DFT results

Within r2SCAN-D4//ωB97X-D3(BJ), the gas-phase dissociation HfCp2H → HfCpH + Cp (remark: not checked against measurements; a ground state's spin is unsure; a structure keeps a stray imaginary mode) is found to have a bond dissociation energy at 0 K of 4.82 eV.
cleavage of the Ir(NH₂)–F bond in gas-phase IrF(NH₂) was studied in PBE0-D3(BJ)//ωB97X-D3(BJ) (remark: not checked against measurements; a ground state's spin is unsure), where its bond dissociation energy at 0 K equals 4.64 eV.
the gas-phase dissociation TaCl4(dmp) → TaCl4 + dmp (dmp: 3-dimethylaminopropyl) was studied in B2GP-PLYP-D3(BJ)//ωB97X-D3(BJ) (remark: not checked against measurements), where its bond dissociation energy at 0 K equals 3.45 eV.
Within ωB97M-V//ωB97X-D3(BJ), gas-phase Ta(SH)₂ fragmentation yielding Ta(SH) and SH (remark: not checked against measurements; a ground state's spin is unsure) is found to have a bond dissociation energy at 0 K of 4.00 eV.
gas-phase SiCl₂(NH₂)₂ fragmentation yielding SiCl₂(NH₂) and NH₂ was studied in r2SCAN-D4//ωB97X-D3(BJ) (remark: not checked against measurements), where its bond dissociation energy at 0 K equals 4.44 eV.
cleavage of the GeCl₂–H bond in gas-phase GeHCl₂ was studied in PBE0-D3(BJ)//ωB97X-D3(BJ) (remark: not checked against measurements), where its bond dissociation energy at 0 K equals 1.30 eV.
the gas-phase dissociation GeH3Et → GeH2Et + H was studied in PBE0-D3(BJ)//ωB97X-D3(BJ) (remark: not checked against measurements), where its bond dissociation energy at 0 K equals 3.46 eV.
the gas-phase dissociation Ta(NtBu)Cl3 → TaCl3 + NtBu was studied in PBE0-D3(BJ)//ωB97X-D3(BJ) (remark: not checked against measurements; a ground state's spin is unsure), where its bond dissociation energy at 0 K equals 6.17 eV.
the gas-phase dissociation LaMe2(OH) → LaMe(OH) + CH3 was studied in PBE0-D3(BJ)//ωB97X-D3(BJ) (remark: not checked against measurements), where its bond dissociation energy at 0 K equals 2.52 eV.
Within B2GP-PLYP-D3(BJ)//ωB97X-D3(BJ), cleavage of the Sn(NH₂)₃–Cl bond in gas-phase SnCl(NH₂)₃ (remark: not checked against measurements) is found to have a bond dissociation energy at 0 K of 3.87 eV.
Within B2GP-PLYP-D3(BJ)//ωB97X-D3(BJ), the gas-phase dissociation Nb(NtBu)Br2 → Nb(NtBu)Br + Br (remark: not checked against measurements) is found to have a bond dissociation energy at 0 K of 4.44 eV.
cleavage of the AuBr₂–Br bond in gas-phase AuBr₃ was studied in ωB97M-V//ωB97X-D3(BJ) (remark: not checked against measurements; includes a large, rough spin-orbit shift), where its bond dissociation energy at 0 K equals 0.84 eV.
cleavage of the FeCl(CO)₂–Cl bond in gas-phase FeCl₂(CO)₂ was studied in ωB97M-V//ωB97X-D3(BJ) (remark: not checked against measurements; a ground state's spin is unsure), where its bond dissociation energy at 0 K equals 3.48 eV.
Within ωB97M-V//ωB97X-D3(BJ), the gas-phase dissociation RuCpEt → RuCp + C2H5 (remark: not checked against measurements) is found to have a bond dissociation energy at 0 K of 3.04 eV.
Within PBE0-D3(BJ)//ωB97X-D3(BJ), the gas-phase dissociation Te(SH)2 → Te(SH) + SH (remark: not checked against measurements) is found to have a bond dissociation energy at 0 K of 2.21 eV.
cleavage of the BCl–Cl bond in gas-phase BCl₂ was studied in B2GP-PLYP-D3(BJ)//ωB97X-D3(BJ) (remark: not checked against measurements), where its bond dissociation energy at 0 K equals 3.52 eV.